First-principles data

## MoOBr3 adsorbate on Mo3Si(110), Si-terminated
rev-vdW-DF2 results
remark: some starts fell apart, so it may be short-lived
longest Mo–Br bond in the adsorbed species: 2.77 angstrom
Mo–O bond distance in the adsorbate: 2.14 angstrom